Computed values

one-shot HSE06 on r²SCAN+rVV10 orbitals and geometries run on a free-standing (001) film of 6 cation layers cut from monoclinic (P21/c) HfO2, 2×1 cell, bare, doped with 2 La for Hf and 1 O vacancy per 53 Å² cell, dopants in the outermost cation layer (remark: not checked against measurements; includes a lasting rearrangement of the host) finished: energy of solution of lanthanum from hexagonal La2O3, forming monoclinic HfO2 = -0.881 eV per La
r²SCAN+rVV10 run on unsupported 6-cation-layer (100) slab cleaved from ferroelectric o-ZrO2 (Pca21), polar axis c, 1×2 cell, bare, doped with 1 La for Zr and 1 interstitial H per 51 Å² cell, dopants in the outermost cation layer (remark: not checked against measurements; the doped film is only metastable) finished: ΔE_sol (host + hexagonal La2O3 + H2O → doped host + monoclinic ZrO2) = -1.907 eV per La, doping-induced change in the vacuum level difference (dopant-side surface minus opposite surface) = -0.90 eV
r²SCAN+rVV10 run on unsupported 6-cation-layer Hf0.5Zr0.5O2 (101) slab cleaved from the tetragonal P42/nmc phase, indexed on a 3.6 × 3.6 × 5.2 Å cell, Hf and Zr in alternate planes, bare, doped with 1 La for Hf and 1 interstitial H per 45 Å² cell, dopants in the second cation layer (remark: not checked against measurements; the doped film is only metastable) finished: ΔE_sol (host + hexagonal La2O3 + H2O → doped host + monoclinic HfO2) = -0.161 eV per La, doping-induced change in the vacuum level difference (dopant-side surface minus opposite surface) = 0.02 eV